Q: What does optB88-vdW//r2SCAN+rVV10 give for the reaction Ru(EtCp)2 → Ru(EtCp)* + EtCp* (Ru(EtCp)2 = bis(ethylcyclopentadienyl)ruthenium) at a full inhibitor layer of acetic acid (bound by AcOH → C2H3O2* + ½ H2; 7.4 per nm²), less one molecule per cell, on clean (110) surface of tungsten (1.48 nm² cell) (remark: not checked against measurements; from a constrained structure, not a true saddle; the inhibitors move aside, over an unknown barrier)?
A: The apparent barrier (transition state vs. separated reactants) is 9.00 eV, the barrier height measured from the adsorbed state is 9.54 eV and the ΔETS, inhibited minus uninhibited surface, each at its best site is 11.76 eV.